First-principles data

Calculations on Ga2AlBAs4 (space group #111) with PET-OMat-S (machine-learned potential) yield a bulk modulus B of 74 GPa.
With PET-MAD-S 1.6 (machine-learned potential), we obtain for the scandium indium aluminum nitride Sc2InAl2N5 (space group #166) a bulk modulus B of 221 GPa.
Calculations on the tungsten aluminum boride WAlB4 (space group #191) with HSE06 hybrid DFT yield a bulk modulus B of 253 GPa.
Calculations on the lanthanum carbide La2C (space group #123) with SevenNet-0 (machine-learned potential) yield a bulk modulus B of 59 GPa.
With DFT (PBEsol), we obtain for the Nb-Rh-Al compound NbRhAl2 (space group #123) a bulk modulus B of 177 GPa.
With PET-MAD-S 1.6 (machine-learned potential), we obtain for Cd2GeTe4 (space group #82) a bulk modulus B of 28 GPa.
With SevenNet-l3i5 (machine-learned potential), we obtain for Al5NAs2PSb (space group #8) a bulk modulus B of 71 GPa.
Calculations on the barium nickel silicide BaNi2Si (space group #166) with MACE-MPA-0 (machine-learned potential) yield a bulk modulus B of 70 GPa.
With DFT (PBEsol), we obtain for the yttrium scandium copper germanide YScCu2Ge2 (space group #156) a bulk modulus B of 106 GPa.
Calculations on Ta5Cu (space group Cmmm) with DFT (PBEsol) yield a bulk modulus B of 201 GPa.
With DFT (PBEsol), we obtain for LiZnNO4 (space group #82) a bulk modulus B of 84 GPa.
With DFT (PBEsol), we obtain for CaAs2 (space group P21/m) a bulk modulus B of 50 GPa.
Calculations on L21 HfPd2In with rVV10 yield a bulk modulus B of 142 GPa.
Calculations on Ge4PbC3 (space group #156) with DFT (PBEsol) yield a bulk modulus B of 99 GPa.
With PET-OMat-S (machine-learned potential), we obtain for ZnHgSnGeP4 (space group #82) a bulk modulus B of 63 GPa.
With DFT (PBEsol), we obtain for the Ca-Ru-Ga compound Ca2RuGa3 (space group #166) a bulk modulus B of 84 GPa.
Calculations on the tin titanium oxide Sn2TiO4 (space group #164) with CAM-B3LYP yield a bulk modulus B of 77 GPa.
As measured, HgS (P3221) has a bulk modulus of 19.4 GPa (cinnabar, diamond-anvil powder XRD). With PET-OMAD-S (machine-learned potential), we obtain for cinnabar (HgS) (space group P3221) a bulk modulus B of 24 GPa.
With PET-MAD-S 1.6 (machine-learned potential), we obtain for Zr3Ti6C2N (space group C2/m) a bulk modulus B of 127 GPa.
With DFT (PBEsol), we obtain for NaRhSSe (space group #160) a bulk modulus B of 65 GPa.
Calculations on the aluminum indium vanadium oxide AlInV2O8 (space group #12) with PET-OMAD-S (machine-learned potential) yield a bulk modulus B of 94 GPa.
With DFT (PBEsol), we obtain for the Cu-Au-Ag-Sn compound CuAu2Ag6Sn3 (space group #12) a bulk modulus B of 110 GPa.
With PET-OMAD-S (machine-learned potential), we obtain for the V-W-Nb-Ru compound VWNbRu (space group #216) a bulk modulus B of 238 GPa.
With PET-OMAD-S (machine-learned potential), we obtain for TaMoSi2As2 (space group #99) a bulk modulus B of 161 GPa.
With DFT (PBEsol), we obtain for the Pd-Pt-Ag compound PdPt5Ag2 (space group #10) a bulk modulus B of 229 GPa.
With MACE-MPA-0 (machine-learned potential), we obtain for Pd2InGa (space group P4/mmm) a bulk modulus B of 108 GPa.
With MACE-MPA-0 (machine-learned potential), we obtain for the Hf-Au-Cu compound Hf2Au3Cu (space group #99) a bulk modulus B of 152 GPa.
Calculations on InGaBi2 (space group P3m1) with PET-MAD-S 1.6 (machine-learned potential) yield a bulk modulus B of 38 GPa.
With DFT (PBEsol), we obtain for Al3PAs2 (space group Pmm2) a bulk modulus B of 77 GPa.
Calculations on HgSc2Se2Te2 (space group #5) with DFT (PBEsol) yield a bulk modulus B of 21 GPa.
Calculations on CsRbThSrS4 (space group P2/m) with DFT (PBEsol) yield a bulk modulus B of 39 GPa.
Calculations on the Mo-Ru-Al compound MoRu3Al2 (space group #123) with SevenNet-l3i5 (machine-learned potential) yield a bulk modulus B of 178 GPa.